Computed values

HfIn2 (P4/mmm, no. 123) | vdW-DF-C09 | mean density of states in a window of roughly ±0.2 eV centred on EF 0.690 states/eV per atom | mean magnitude of the group velocity on the Fermi surface 5.405 10⁵ m/s | polarization-averaged intraband plasma energy 5.379 eV | unscreened plasma energy in the basal plane 5.909 eV | intraband plasma energy for polarisation parallel to the c axis 4.119 eV | ρ0λ averaged over transport directions 10.99 10⁻¹⁶ Ω m²
Mo2ReSSe5 (Cm, no. 8), -2.4% (001) biaxial strain, out-of-plane dimension fixed | HSE06+D3(BJ) | mean density of states in a window of roughly ±0.2 eV centred on EF 0.260 states/eV per atom | strain energy per atom 15.78 meV/atom | average in-plane stress (tensile positive) -6.321 GPa
SrScSb (I4/mmm, no. 139) | revTPSS | mean density of states in a window of roughly ±0.2 eV centred on EF 1.287 states/eV per atom
Ti4RhPd (P4/mmm, no. 123), under biaxial strain of -2% in the (001) plane | OFR2 | mean density of states in a window of roughly ±0.2 eV centred on EF 0.623 states/eV per atom | strain energy per atom 6.847 meV/atom | average in-plane stress (tensile positive) -2.982 GPa
MgPd5Te (P4/mmm, no. 123) | HSE06 hybrid DFT | mean density of states in a window of roughly ±0.2 eV centred on EF 0.227 states/eV per atom
Pt3Cd (Cmmm) | HSEsol+SOC | mean density of states in a window of roughly ±0.2 eV centred on EF 0.547 states/eV per atom | mean magnitude of the group velocity on the Fermi surface 5.529 10⁵ m/s
WMo2Ta (P4/mmm) | PBEsol+SOC | mean density of states in a window of roughly ±0.2 eV centred on EF 0.470 states/eV per atom | mean magnitude of the group velocity on the Fermi surface 6.814 10⁵ m/s
Ba2MgIn3 (Cm, no. 8), external pressure of 2 GPa | HSE06 hybrid DFT | mean density of states in a window of roughly ±0.2 eV centred on EF 0.412 states/eV per atom
Zr2Ag3 (P4/nmm), +1% biaxial strain in the (100) plane | r2SCAN meta-GGA | mean density of states in a window of roughly ±0.2 eV centred on EF 0.583 states/eV per atom | strain energy per atom 0.809 meV/atom | average in-plane stress (tensile positive) 0.780 GPa
LaTiN2 (P4/mmm, no. 123) | vdW-DF-C09 | mean density of states in a window of roughly ±0.2 eV centred on EF 0.504 states/eV per atom | mean magnitude of the group velocity on the Fermi surface 2.746 10⁵ m/s
GeSiC (Imm2, no. 44) | vdW-DF3-opt2 | mean density of states in a window of roughly ±0.2 eV centred on EF 0.064 states/eV per atom
Sn2S2SeTe (P3m1), +1% uniaxial strain along [1-100] | HSE06+D3(BJ) | mean density of states in a window of roughly ±0.2 eV centred on EF 0.114 states/eV per atom | strain energy per atom 0.577 meV/atom | uniaxial stress σ (positive in tension) 0.661 GPa
L10 VPt, under uniaxial strain of +2% in the [001] direction, other dimensions fixed | DFT (PBEsol) | mean density of states in a window of roughly ±0.2 eV centred on EF 0.720 states/eV per atom | mean magnitude of the group velocity on the Fermi surface 4.530 10⁵ m/s | strain energy per atom 7.214 meV/atom | uniaxial stress σ (positive in tension) 8.615 GPa
rhombohedral antimony | r2SCAN+D3(BJ) | mean density of states in a window of roughly ±0.2 eV centred on EF 0.053 states/eV per atom
HfZr3CN3 (Pm-3m) | HSE03 | mean density of states in a window of roughly ±0.2 eV centred on EF 0.245 states/eV per atom | isotropic shear modulus μ (Hill approximation) 185.9 GPa | E_Hill 452.9 GPa | C11 558.2 GPa | C12 122.6 GPa | C44 167.2 GPa
NbMoCN (R3m, no. 160), external pressure of 2.5 GPa | rMS-RPBEl | mean density of states in a window of roughly ±0.2 eV centred on EF 0.369 states/eV per atom | mean magnitude of the group velocity on the Fermi surface 5.463 10⁵ m/s
Y2NiAg (Amm2, no. 38) | r2SCAN meta-GGA | mean density of states in a window of roughly ±0.2 eV centred on EF 0.646 states/eV per atom | mean magnitude of the group velocity on the Fermi surface 4.330 10⁵ m/s
NbFe2In (Fm-3m), -1% biaxial strain in the (110) plane | revTPSS | mean density of states in a window of roughly ±0.2 eV centred on EF 0.226 states/eV per atom | mean magnitude of the group velocity on the Fermi surface 1.448 10⁵ m/s | strain energy per atom 4.103 meV/atom | average in-plane stress (tensile positive) -4.382 GPa
ordered MgSi0.5Sn0.5 (I4/mmm, no. 139) | SCAN+rVV10 | mean density of states in a window of roughly ±0.2 eV centred on EF 0.346 states/eV per atom | mean magnitude of the group velocity on the Fermi surface 11.91 10⁵ m/s
W2Ti (Cmmm, no. 65), cell parameters taken from W2Mo | DFT (PBEsol) | mean density of states in a window of roughly ±0.2 eV centred on EF 1.079 states/eV per atom | polarization-averaged intraband plasma energy 6.716 eV | ρ0λ averaged over transport directions 5.966 10⁻¹⁶ Ω m²
ZrAlSe (P4/nmm, no. 129) | HSE06 hybrid DFT | mean density of states in a window of roughly ±0.2 eV centred on EF 0.299 states/eV per atom
CdSn2As2 (R-3m, no. 166), [11-20], [1-100] shear strain component = +3% | DFT-LDA | mean density of states in a window of roughly ±0.2 eV centred on EF 0.276 states/eV per atom | strain energy per atom 2.203 meV/atom | shearing stress 1.002 GPa
LaPtAsF (P4/nmm) | DFT (PBEsol) | mean density of states in a window of roughly ±0.2 eV centred on EF 0.730 states/eV per atom | isotropic shear modulus μ (Hill approximation) 49.82 GPa | E_Hill 130.9 GPa | C11 177.1 GPa | C12 91.08 GPa | C13 88.49 GPa
BaNiCu2 (R-3m) | HSE06 hybrid DFT | mean density of states in a window of roughly ±0.2 eV centred on EF 0.380 states/eV per atom | mean magnitude of the group velocity on the Fermi surface 6.094 10⁵ m/s
AgCdBi (C2/m, no. 12) | DFT (PBEsol) | mean density of states in a window of roughly ±0.2 eV centred on EF 0.224 states/eV per atom | isotropic shear modulus μ (Hill approximation) 12.61 GPa | E_Hill 35.33 GPa | Hill-averaged Poisson ratio 0.401 | polycrystalline P-wave velocity 2.794 km s⁻¹ | transverse acoustic velocity vT in polycrystalline form 1.135 km s⁻¹
Ca2Co3Au (R-3m, no. 166), under biaxial strain of +1% in the (10-10) plane | HSE06 hybrid DFT | mean density of states in a window of roughly ±0.2 eV centred on EF 0.231 states/eV per atom | spin polarisation near the Fermi level 11.61 % | largest on-site spin moment 1.908 μ_B | strain energy per atom 1.499 meV/atom | average in-plane stress (tensile positive) 1.180 GPa
CrGa2S4 (P-3m1), +1.5% biaxial strain in the (0001) plane | r2SCAN meta-GGA | mean density of states in a window of roughly ±0.2 eV centred on EF 0.516 states/eV per atom | spin polarisation near the Fermi level 76.97 % | largest on-site spin moment 3.657 μ_B
ordered Hf0.5Ti0.5Rh3 (P4/mmm, no. 123) | HISS+SOC | mean density of states in a window of roughly ±0.2 eV centred on EF 0.550 states/eV per atom
ScZr2N3 (P-3m1, no. 164) | HISS+SOC | mean density of states in a window of roughly ±0.2 eV centred on EF 0.212 states/eV per atom
Ba2PtSi (R3m, no. 160) | DFT (PBEsol) | mean density of states in a window of roughly ±0.2 eV centred on EF 0.753 states/eV per atom | mean magnitude of the group velocity on the Fermi surface 2.791 10⁵ m/s | isotropic shear modulus μ (Hill approximation) 6.66 GPa | E_Hill 17.71 GPa | C11 51.00 GPa | C12 20.74 GPa
CaLi2As2 (P-3m1, no. 164), cell parameters taken from CaCu2As2 | r2SCAN meta-GGA | mean density of states in a window of roughly ±0.2 eV centred on EF 0.737 states/eV per atom | polarization-averaged intraband plasma energy 4.303 eV | unscreened plasma energy in the basal plane 4.903 eV | intraband plasma energy for polarisation parallel to the c axis 2.732 eV | ρ0λ averaged over transport directions 12.16 10⁻¹⁶ Ω m² | ρλ perpendicular to the c-axis 9.399 10⁻¹⁶ Ω m²
Mg4Al (Immm, no. 71) | HSE06 hybrid DFT | mean density of states in a window of roughly ±0.2 eV centred on EF 0.329 states/eV per atom